First-principles data

| formula | space group | system | method | average lattice thermal conductivity at 300 K (r2SCAN) [W/m·K] | 300 K lattice thermal conductivity (LTC) in the lowest-κ direction from r2SCAN Boltzmann transport calculations [W/m·K] | lattice thermal conductivity anisotropy ratio κ_max/κ_min at 300 K (BTE, r2SCAN) | ⟨Γ/ω⟩ (phonon BTE, r2SCAN, 300 K) [%] | off-diagonal fraction κOD/κL at 300 K (BTE, r2SCAN) [%] |
|---|---|---|---|---|---|---|---|---|
| Ga₂Al₄O₉ | P3̄c1, #165 | temperature: 300 | Boltzmann equation in r²SCAN | 15.6 | 14.56 | 1.22 | 1.13 | 5.14 |